First-principles data

formula & space group & system & theory & result \\
\hline
Ta3Mo2Fe & P4/mmm & (110) surface, 8.9 Å film & HSE06 hybrid DFT & N(E) within ~0.2 eV of EF 0.578 states/eV per atom; spin polarization near the Fermi level 8.87 %; maximum local spin moment 2.896 Bohr magnetons \\
InAu2Sb (100) surface & Pmmn, #59 & thickness t = 6.5 Å & DFT-LDA & N(E) within ~0.2 eV of EF 0.365 states/eV per atom \\